Calculated properties

Crystal & System & Theory & Remark & Initial-state contribution to the O 1s binding energy shift from the average over O atoms in the defect-free film [eV] & O 1s binding energy shift without final-state effects, relative to the same atom in the absence of the defect [eV] \\
\hline
InGaZnO$_4$ in the amorphous state & O atom (bonded to 2 In and 2 Zn; 3.79 Å from the defect) at an O vacancy (charge +2; the missing O was bonded to 1 In and 2 Zn; nearest metals In at 2.2 Å, Zn at 2.4 Å, Zn at 2.5 Å, Ga at 2.7 Å and Ga at 2.8 Å) & r2SCAN & not checked against measurements; a learned potential made the glass; without the cell's charged background, about 0.2 eV higher per unit of positive charge; with the core hole its sign may differ & -0.44 & -0.16 \\